{"compound": "AlInO3", "space_group": "R3c", "system": "ε_biax = -3% in the (10-10) plane", "method": "DFT (r2SCAN)", "static dielectric constant ε0": 13.3}
{"compound": "Ni2GeO4", "space_group": "Fd-3m", "system": "under an applied pressure of 5 GPa", "method": "DD-r2SCANH", "maximum local spin moment [μ_B]": 1.712, "optical transition energy (median) [eV]": 10.50, "lab value": "Ni2GeO4 (spinel, Fd-3m) at ambient pressure: ordered moment 2.2 μB (for Ni, neutron diffraction)"}